Calculated properties

When the (010) surface plane of ordered Ga$_{0.2}$Al$_{0.8}$P$_{0.8}$As$_{0.2}$ (Cm, no. 8) (5.8 Å thin film) is calculated with PBEsol, the ionisation energy is 5.55 eV.
We ran r2SCAN+D3(BJ)-ATM on a sheet of Sn4GeSe10 (C2/m) (1 layer) and found that its enthalpy of formation is -0.31 eV atom⁻¹.
When the (100) surface plane of Ti$_2$TaAl$_9$ (C2/m, no. 12) (20.5 Å thin film) is calculated with optB88-vdW, the N(E) within ~0.2 eV of E$_F$ is 0.479 states/eV per atom.
We ran HSE06 on a two-dimensional (2D) nanosheet of MnTeMoO$_6$ (P2$_1$2$_1$2, no. 18) (layer count 2) (remark: not the ground state) and found that its highest spin magnetic moment among all atomic sites is 4.591 μB.
When the (11$\bar{2}$0) surface plane of Mo$_2$C (molybdenum hemicarbide) (R$\bar{3}$m, no. 166) (5.9 Å thin film) is calculated with HSE06, the N(E) within ~0.2 eV of E$_F$ is 0.475 states/eV per atom.
When the (010) surface of IrSb2 (P21/c) (9.8 Å film) is calculated with PBEsol, the surface energy σ is 1.27 J/m2.
We ran mTASK on a Re atom occupying a Ta lattice site (Re$_\text{Ta}$) in Ta$_2$VO$_6$ (P4$_2$/mnm, no. 136) (1 in every 8 substituted) (remark: not the ground state) and found that its computed maximum gap around the Fermi energy is 0.439 eV and its computed HOMO-LUMO gap is 0.000 eV.
When a neutral vanadium vacancy (Vac$_\text{V}$) in VRu$_2$Zn (P4/mmm, no. 123) (supercell of 32 atoms) is calculated with r2SCAN, the average outward relaxation of the first-neighbor shell around the defect is -0.025 Å and the maximum change in position of a host atom is 0.071 Å.
We ran r2SCAN on the (010) surface plane of Ba$_3$Ge$_4$ (Immm, no. 71) (10.0 Å thin film) and found that its average nearest-neighbor distance is 2.889 Å, its film thickness (nucleus to nucleus) is 8.237 Å and its shortest interatomic contact is 2.395 Å.
When Nb$_2$Pt$_3$S$_8$Se$_2$ (P$\bar{3}$m1, no. 164) is calculated with rVV10, the a is 3.573 Å and the lattice parameter c is 27.70 Å.
We ran r2SCAN on a P atom occupying an O lattice site (P$_\text{O}$) in CuO (copper monoxide) (P4$_2$/mmc, no. 131) (x_P = 25%) and found that its a is 3.067 Å, its lattice parameter c is 5.249 Å, its doped-site bond distance d$_{avg}$, averaged over the 4 nearest neighbours is 2.167 Å and its relative change in volume per atom is 15.06 %.
We ran optB88-vdW on Zr$_3$TaSe$_8$ (C2/m, no. 12) (remark: doubtful: it includes the strain energy of another functional's geometry) and found that its enthalpy of formation is -1.25 eV atom⁻¹.
We ran HSE12s on Co5InRhNi (Pm, no. 6) and found that its N(E) within ~0.4 eV of E$_F$ is 0.247 states/eV per atom, its spin polarisation in the vicinity of the Fermi level is -15.22 % and its highest spin magnetic moment among all atomic sites is 2.468 μB.
We ran r2SCAN on neutral Ru on the Mn site (Ru$_\text{Mn}$) in MnRuFeAl (R3m, no. 160) (32-atom supercell, referenced to the pure elements) (remark: doubtful) and found that its ΔE$_f$ is 0.61 eV.
We ran r2SCAN on the (100) surface of CuIn5 (I4/mcm) (3.5 Å film) and found that its computed VBM–CBM gap is 0.00 eV.
We ran PET-MAD-S 1.6+D3(BJ) (machine-learned potential) on ordered SrAg$_2$Te$_{1.5}$S$_{0.5}$ (Amm2, no. 38) and found that its enthalpy of formation is -0.85 eV atom⁻¹.